DFT results

Q: What does r2SCAN+SOC give for a (100)-oriented Ru<sub>2</sub>SrAs<sub>2</sub> surface in I4/mmm (thickness t = 4.2 Å)?
A: The work function is 4.37 eV.

Task: estimate the optB88-vdW result for a sheet of HfVS4 in P2/m (1 layer).
Answer: work function 6.05 eV

Q: What does r2SCAN meta-GGA give for a (001)-oriented B33 NiZr surface in Cmcm (thickness t = 8.1 Å)?
A: The work function is 3.92 eV.

Task: estimate the MS2 result for a 2D sheet of 2H-WSSe (4-layer slab) (remark: doubtful).
Answer: work function 3.35 eV

Q: What does PW91 give for a (111)-oriented CaF2-type Al<sub>2</sub>Pt surface (thickness t = 10.2 Å)?
A: The work function is 4.22 eV.

Task: estimate the PW91 result for the (100) surface of Zr4TiC5 in C2/m (19.0 Å film).
Answer: work function 2.96 eV

Q: What does DFT (PBEsol) give for a (101)-oriented Pb<sub>2</sub>Rh surface in I4/mcm (thickness t = 11.2 Å)?
A: The work function is 4.07 eV.

Q: What does DFT (PBE) give for a (110)-oriented NiPtFe<sub>2</sub> surface in Pmmm (thickness t = 6.4 Å)?
A: The work function is 4.94 eV.

Task: estimate the r2SCAN+rVV10 result for a sheet of TaMoSe4 in Cm (1 layer).
Answer: work function 5.61 eV

Task: estimate the DFT (PBE) result for the (100) surface of PdPt in P4/nmm (5.5 Å film).
Answer: work function 5.16 eV

Task: estimate the r2SCAN meta-GGA result for the (001) surface of Pt2Mo-type VNi2 in Immm (3.8 Å film).
Answer: work function 4.99 eV

Task: estimate the DFT-LDA result for a (001)-oriented rock-salt ZrN surface in Fm-3m (thickness t = 9.2 Å).
Answer: work function 2.56 eV
As measured, ZrN (Fm-3m) has a work function of 3.9 eV.

Q: What does r2SCAN meta-GGA give for a (11-20)-oriented NbTaC<sub>2</sub> surface in R-3m (thickness t = 6.3 Å)?
A: The work function is 4.04 eV.

Q: What does r2SCAN meta-GGA give for a (100) slab of NbWCr2N2 in P4/nmm, no. 129 (d_slab = 7.5 Å) (remark: doubtful)?
A: The work function is 4.31 eV.

Q: What does DFT (PBE) give for a (110)-oriented Al<sub>2</sub>NiRu surface in P4/mmm (thickness t = 6.3 Å)?
A: The work function is 4.78 eV.

Task: estimate the DFT-LDA result for a (101) film of NiCu (about 8 Å thick ({111} on the underlying cubic axes), with Ag for the outermost Cu).
Answer: work function 5.05 eV